DFT results

Formula & Symmetry & Case & Theory & Remark & Electron affinity [eV] \\
\hline
Sb2Te3 & R-3m & sheet, 2 layers & PBE+D3(BJ) & - & 4.26 \\
In3GaP2As2 & Cm & (010) surface, 6.2 Å film & PBE & - & 4.66 \\
BaH2 & Pnma & (010) surface, 10.3 Å film & r2SCAN & - & 0.71 \\
ordered Hf0.5Ti0.5S2 (0 1 0) surface & Cmmm, no. 65 & 8.4 Å film & PBEsol & - & 5.94 \\
ordered Bi2Te1.5Se1.5 & - & neutral Te_Se defect (3-fold site) in a sheet, 20-atom cell & RPBE+D3 & doubtful & 4.61 \\
PbTiCl3I3 & P3, no. 143 & isolated sheet, 1 layer & LDA & - & 5.22 \\
CdSb-type ZnAs (0 0 1) surface & - & 11.5 Å film & PBE & - & 4.10 \\
WMoS2Se2 & Pm & sheet, 2 layers & HSE06@PBE & - & 3.57 \\